Crystal; Symmetry; System; Theory; Remark; Result
zinc-blende BP; F-43m; La on B's site, neutral, La relaxed off the site; HSE06; from a small supercell, whose images affect the defect strongly; "interatomic distance from La to each of its 3 nearest P among the neighbours of La and of its original site 2.56 Å; interatomic distance from La to each of its 2 nearest B among the neighbours of La and of its original site 2.70 Å; La–P distance (4th nearest P among the neighbors of La and of its original site) 2.75 Å"
zinc-blende gallium(III) phosphide; F-43m; La atom occupying a Ga lattice site (La_Ga), charge-neutral; PBEsol; from a small supercell, whose images affect the defect strongly; interatomic separation r(La-P) for the 4 P atoms closest to La 2.73 Å